First-principles data

Formula  Symmetry  Method  Shortest Pt nearest-neighbour distance [angstrom]  d_max from Pt to its first coordination shell [angstrom]
Te2PtS6  C2/m  HSE06+D3  2.350  2.372